First-principles data

Task: estimate the SOGGA result for neutral V_{Sr} in SrCaSi (F-43m) (vs. pure elements, 24 atoms/cell).
Answer: formation enthalpy 2.93 eV

Task: estimate the SCAN+rVV10 result for neutral K_{Pb} in K2PbHfSe4 (P2/m) (vs. pure elements, 32 atoms/cell) (remark: doubtful: it includes the strain energy of another functional's geometry).
Answer: formation enthalpy -0.54 eV

Task: estimate the r2SCAN+SOC result for a neutral Sc interstitial in ScIn2S4 (Imma) (28-atom cell, from the pure elements) (remark: doubtful: it includes the strain energy of another functional's geometry).
Answer: formation enthalpy -2.49 eV

Q: What does DFT (r2SCAN) give for neutral V_{Y} in YAuIn (P31m) (vs. pure elements, 27 atoms/cell)?
A: The formation enthalpy is 3.12 eV.